GaTe, freestanding sheet | PBE | hole conductivity effective mass (directional harmonic mean) 1.779 m_e | average in-plane Young's modulus of the sheet 54.13 N/m
GeSi₂O₆ (C2), biaxial ε∥ = -1.5%, (001) plane | PBE+D3 (remark: doubtful) | hole conductivity effective mass (directional harmonic mean) 3.687 m_e
AlGaSc₂O₆ (R3) | PBEsol (remark: doubtful) | hole conductivity effective mass (directional harmonic mean) 1.071 m_e
MgSnSiGeN₄ (Cm), biaxial ε∥ = +1%, (001) plane | PBEsol (remark: doubtful) | hole conductivity effective mass (directional harmonic mean) 0.622 m_e
MnBa₂S₃ (P6̄) | PBE (remark: doubtful: the gap is so narrow that the bands may be inverted) | hole conductivity effective mass (directional harmonic mean) 2.053 m_e
Ti₂SrSnO₆ (Amm2) | PBE (remark: doubtful) | hole conductivity effective mass (directional harmonic mean) 1.493 m_e
ZrHfO₄ (Pmmn), biaxial ε∥ = -1%, (001) plane | revTPSS (remark: doubtful) | hole conductivity effective mass (directional harmonic mean) 1.158 m_e
Mo₃WS₃Te₅ (Pm), P = 2 GPa | rev-vdW-DF2 (remark: doubtful) | hole conductivity effective mass (directional harmonic mean) 1.936 m_e